Calculated properties

r²SCAN+rVV10 with HSE06 band edges predicts that cubic RbHgF3(100) with a tetragonal Hf2Si(001) overlayer (remark: this method failed a lab check: a barrier's change between two metals on one substrate) has a φ_Bn of -0.50 eV and a φ_Bp of 2.72 eV. r²SCAN+rVV10 with HSE06 band edges gives Co(0001) on BaF2(110) (fluorite structure) a φ_Bn of 3.52 eV. r²SCAN+rVV10 with HSE06 band edges predicts that the TiAl(101)/rutile-structured MgF2(110) interface has a φ_Bn of 2.43 eV. r²SCAN with HSE06 band edges predicts that the HfB2/AlSb(110) metal-semiconductor junction (remark: this method failed a lab check: a barrier's change between two contacts on one III–V crystal; this method failed a lab check: a barrier's change between two nitrides or other such compounds on Si or Ge) has a φ_Bn of 0.77 eV and a φ_Bp of 0.81 eV. r²SCAN with HSE06 band edges predicts that the Ti/ZnSe(110) metal-semiconductor junction (remark: this method failed a lab check: a barrier's change between two contacts on one III–V crystal; this method failed a lab check: a barrier's change between two nitrides or other such compounds on Si or Ge) has a φ_Bn of 0.46 eV and a φ_Bp of 1.83 eV. r²SCAN with HSE06 band edges gives the HfN/c-BN(110) metal-semiconductor junction (remark: this method failed its lab check) a φ_Bn of 4.23 eV and a φ_Bp of 1.56 eV. r²SCAN+rVV10 with HSE06 band edges gives tetragonal Ba2PbO4(001) with a tetragonal PaAs2(001) overlayer (remark: this method failed a lab check: a barrier's change between two metals on one substrate) a φ_Bn of 0.28 eV and a φ_Bp of 2.13 eV. r²SCAN+rVV10 with HSE06 band edges gives rhombohedral MoS2(0001) with a hexagonal ScB2(0001) overlayer (remark: this method failed a lab check: a barrier's change between two metals on one substrate) a φ_Bn of 0.53 eV and a φ_Bp of 0.88 eV. r²SCAN+rVV10 with HSE06 band edges predicts that cubic BaZrO3(100) with a cubic ZrRh3(100) overlayer (remark: this method failed a lab check: a barrier's change between two metals on one substrate) has a φ_Bn of 0.77 eV and a φ_Bp of 3.91 eV. r²SCAN+rVV10 with HSE06 band edges predicts that tetragonal CdSiAs2(110) with a face-centered cubic Pt(100) overlayer (remark: this method failed a lab check: a barrier's change between two metals on one substrate) has a φ_Bn of 0.40 eV and a φ_Bp of 1.06 eV. r²SCAN with HSE06 band edges gives BePd on 4H-SiC(000-1) (remark: this method failed its lab check) a φ_Bn of 1.16 eV and a φ_Bp of 1.98 eV. r2SCAN predicts that C54-TiSi2(010)//Si(001) interface, Sn on Si site (1.35×10¹⁴ atoms/cm²) (remark: an idealized interface; this method failed its lab check) has a Schottky barrier height for electrons of 0.25 eV and a Schottky barrier height for holes of 0.53 eV. r²SCAN with HSE06 band edges predicts that the Ti2AlN/α-Ga2O3(0001) metal-semiconductor junction (remark: this method failed its lab check) has a φ_Bn of -0.49 eV and a φ_Bp of 5.12 eV. r²SCAN+rVV10 with HSE06 band edges gives Pbcn Mo2C(101) on P42/nmc HfO2(101) (remark: this method failed a lab check: a barrier's change between two metals on one substrate) a φ_Bn of 2.61 eV and a φ_Bp of 3.69 eV. r²SCAN with HSE06 band edges predicts that the RuO2/AlN(000-1) metal-semiconductor junction (remark: this method failed its lab check) has a φ_Bn of 3.90 eV and a φ_Bp of 1.71 eV. r²SCAN with HSE06 band edges gives HfRh3 on diamond(001) (remark: this method failed its lab check) a φ_Bn of 4.49 eV and a φ_Bp of 0.81 eV. r²SCAN+rVV10 with HSE06 band edges predicts that the Cu(111)/C(110) (diamond type) interface has a φ_Bn of 4.02 eV. r²SCAN+rVV10 with HSE06 band edges predicts that triclinic HfZrO4(001) [baddeleyite (001)] with a hexagonal BaAg5(11-21) overlayer (remark: this method failed a lab check: a barrier's change between two metals on one substrate) has a φ_Bn of 1.11 eV and a φ_Bp of 4.26 eV. r²SCAN with hybrid band edges gives a film of amorphous Al0.7Ca0.3O1.35 on SiGe3 (remark: a learned potential made the glass; this method failed its lab check) a ΔE_c (Al0.7Ca0.3O1.35 relative to SiGe3) of 2.536 eV and a ΔE_v (hole barrier) of 3.516 eV. r2SCAN gives B substituting for Si at the interface between Ti3SiC2(0001) and 4H-SiC(0001) (3.05×10¹⁴ atoms/cm²) (remark: the cell has a built-in field; a lone dopant may differ; an idealized interface; this method failed its lab check on Si and Ge) a Schottky barrier height for electrons of 0.93 eV and a Schottky barrier height for holes of 1.67 eV. r²SCAN+rVV10 with HSE06 band edges gives single-layer MoSSe (S side down) in contact with TiSe2 (remark: this method failed a lab check: a barrier's change between two contacts, against spectra) a φ_Bn of 1.022 eV and a φ_Bp of 0.925 eV. r²SCAN with HSE06 band edges gives the W2B/Si(111) metal-semiconductor junction (remark: this method failed its lab check) a φ_Bn of 0.47 eV and a φ_Bp of 0.65 eV. r²SCAN with hybrid band edges predicts that a film of amorphous BeHfO3 on InGaAs2 (remark: a learned potential made the glass; this method failed its lab check) has a ΔE_c (BeHfO3 relative to InGaAs2) of 3.281 eV and a ΔE_v (hole barrier) of 2.743 eV. r²SCAN+rVV10 with HSE06 band edges gives single-layer h-BN in contact with Tl(0001) a φ_Bn of 2.138 eV and a φ_Bp of 3.483 eV. r²SCAN with HSE06 band edges gives the Sn/Ga2AsSb(110) metal-semiconductor junction (remark: this method failed a lab check: a barrier's change between two contacts on one III–V crystal; this method failed a lab check: a barrier's change between two nitrides or other such compounds on Si or Ge) a φ_Bn of 0.24 eV and a φ_Bp of 0.18 eV. r²SCAN with HSE06 band edges gives the ZrCr2/SiGe(110) metal-semiconductor junction (remark: this method failed its lab check) a φ_Bn of 0.56 eV and a φ_Bp of 0.47 eV. r²SCAN with HSE06 band edges gives the Pt3Ga/diamond(001) metal-semiconductor junction (remark: this method failed its lab check) a φ_Bn of 4.79 eV and a φ_Bp of 0.51 eV. r²SCAN with HSE06 band edges predicts that CoZn13 on Si(110) (remark: this method failed its lab check) has a φ_Bn of 0.53 eV and a φ_Bp of 0.59 eV. r²SCAN with HSE06 band edges predicts that the NiSi/InGaP2(110) metal-semiconductor junction (remark: this method failed a lab check: a barrier's change between two contacts on one III–V crystal; this method failed a lab check: a barrier's change between two nitrides or other such compounds on Si or Ge) has a φ_Bn of 0.75 eV and a φ_Bp of 0.99 eV. r²SCAN+rVV10 with HSE06 band edges gives orthorhombic Sr3P4(010) with a trigonal Sb2Te(0001) overlayer (remark: this method failed a lab check: a barrier's change between two metals on one substrate) a φ_Bn of 0.82 eV and a φ_Bp of 0.68 eV. r²SCAN+rVV10 with HSE06 band edges predicts that tetragonal AgGaSe2(101) with a trigonal Sc2C(0001) overlayer (remark: this method failed a lab check: a barrier's change between two metals on one substrate) has a φ_Bn of -0.13 eV and a φ_Bp of 1.52 eV. r²SCAN+rVV10 with HSE06 band edges gives the Tl(0001)/ilmenite-structured MgTiO3(10−14) interface a φ_Bn of 0.85 eV.